Calculations on a neutral Hf vacancy (site 1 of 3) in a sheet of Hf3ZrS2Se6 (36-atom cell) with r2SCAN yield a height between the outermost atoms of 3.606 Å.

With SevenNet-l3i5 (machine-learned potential), we obtain for a neutral O vacancy (site 2 of 2) in ScZn₂BiO₆ (space group R3) (pure-element reservoirs, 40-atom supercell) a formation energy of 1.98 eV.

Calculations on ZrTa₃C₄ (space group Pmmm) with N12 yield a density of states within about 0.4 eV of the Fermi level of 0.319 states/eV per atom.

With PBEsol, we obtain for a (0001)-oriented Ag₃CuIn₃ surface (space group P6₃/mmc) (11.2 Å thick film) a surface energy of 0.84 J/m2.

Calculations on Cd at the Al position (14-fold site) in ScTiNi₄Al₂ (space group P4/mmm) (on 1 of 8 sublattice sites) with BEEF-vdW (remark: doubtful: it includes the strain energy of another functional's geometry) yield a substitution energy of 1.29 eV.

Calculations on CaMgTaN₃ (space group P2₁/m) with r2SCAN yield a calculated widest gap near the Fermi level of 1.291 eV and a calculated gap between filled and empty levels of 1.291 eV.

Calculations on Ti₄N₃ (space group R3̄m) with MACE-MPA-0 (machine-learned potential) (remark: doubtful: the cell is unstable against strain in DFT) yield a shear modulus (Hill average) of 90.10 GPa, a Young's modulus (Hill average) of 237.7 GPa, an elastic constant C11 of 426.6 GPa, an elastic constant C12 of 103.9 GPa, an elastic constant C13 of 120.1 GPa and an elastic constant C33 of 429.4 GPa.

With PBEsol, we obtain for a (110)-oriented TiCoAgAl surface (space group P4mm) (8.0 Å thick film) a surface energy of 1.63 J/m2.